First-principles data

compound & symmetry & system & theory & remark & density of electronic states g(E) within roughly 0.2 eV on either side of the Fermi level [states/eV per atom] & spin polarisation of the electronic states near the Fermi level [%] & largest local spin magnetic moment μ$_{spin}$ [μ_B] \\
\hline
Mn-Fe compound MnFe & #221 & (110) surface plane, slab thickness = 7.8 Å & LDA & doubtful & 1.458 & 24.55 & 2.582 \\